DFT results

| crystal | space group | method | result |
|---|---|---|---|
| monoclinic Na₉U₃Si₄O₂₀F₂ | P2/m, No. 10 | r2SCAN+U | energy above hull 0.0 meV/atom; density 4.53 g/cm³ |
| monoclinic K₂VOF₅ | Cm, No. 8 | r2SCAN meta-GGA | formation energy -3.00 eV/atom |
| monoclinic PdRhTe₄ | P2/m, No. 10 | r2SCAN+rVV10 | volume 24.3 Å³/atom |
| Rb4OBr2 | I4/mmm | r2SCAN+rVV10 | bulk over shear modulus 2.36; longitudinal sound speed 2.79 km/s; transverse sound speed 1.45 km/s; mean sound speed 1.62 km/s; Debye temperature 147 K; minimum lattice thermal conductivity 0.29 W/(m K) |
| hexagonal LaMgNi₈B₂ | P6/mmm, No. 191 | r2SCAN meta-GGA | resistivity times mean free path along worst axis 42.9 ×10⁻¹⁶ Ω m² |
| orthorhombic Y₂Co₃Ga₄ | Fmmm, No. 69 | r2SCAN meta-GGA | electrons per atom (filled shells, Y 4d) 2.2; band centre from the Fermi level (filled shells, Y 4d) -2.45 eV; electrons per atom (filled shells, Co 3d) 7.8; band centre from the Fermi level (filled shells, Co 3d) -2.30 eV; electrons per atom (filled shells, Ga 4s) 1.2; band centre from the Fermi level (filled shells, Ga 4s) -6.59 eV |
| ZrFe4In | F-43m | r2SCAN meta-GGA | permittivity at 633 nm (ε1) 0.68; permittivity at 633 nm (ε2) 28 |
| orthorhombic BaCu | Pnma, No. 62 | r2SCAN meta-GGA | reflectance (450 nm) 44 %; reflectance (550 nm) 55 %; reflectance (633 nm) 57 %; reflectance (650 nm) 57 % |
| monoclinic K₂SiSeS₂ | C2/m, No. 12 | r2SCAN+rVV10 | formation energy -1.25 eV/atom |
| tetragonal MnRhAu₂ | P4/mmm, No. 123 | r2SCAN meta-GGA | volume 15.8 Å³/atom |
| tetragonal Zr₃Si₂ | P4/mbm, No. 127 | r2SCAN meta-GGA | unscreened plasma energy of free electrons 3.56 eV; least unscreened plasma energy over polarisations 3.40 eV; lowest plasmon 17.83 eV; sunlight absorbed by an opaque piece 47 %; daylight through a 10 nm film 26 %; width of hyperbolic range 0.00 eV |
| trigonal Ca₆Sn₂O | P3̄m1, No. 164 | r2SCAN meta-GGA | bulk over shear modulus 1.41; longitudinal sound speed 4.83 km/s; transverse sound speed 2.92 km/s; mean sound speed 3.22 km/s; Debye temperature 322 K; minimum lattice thermal conductivity 0.67 W/(m K) |
| BaHfN2 | P4/nmm | r2SCAN meta-GGA | gap slope with pressure -20.8 meV/GPa; theoretical gap slope with log volume 2.27 eV; theoretical least direct gap slope with log volume 1.92 eV; hydrostatic bulk modulus 109 GPa |
| triclinic Cs₂Zn₅(HPO₄)₆·4H₂O | P1̄, No. 2 | r2SCAN+rVV10 | nearest neighbours (H–O) 0.97 Å; nearest neighbours (P–O) 1.50 Å; nearest neighbours (Zn–O) 1.92 Å; nearest neighbours (Cs–O) 3.04 Å |
| FePt | Pmma | r2SCAN meta-GGA | states at the Fermi level 0.52 per eV per atom |
| tetragonal AgZn₄Ga₄ | I4/mmm, No. 139 | r2SCAN meta-GGA | volume 16.0 Å³/atom |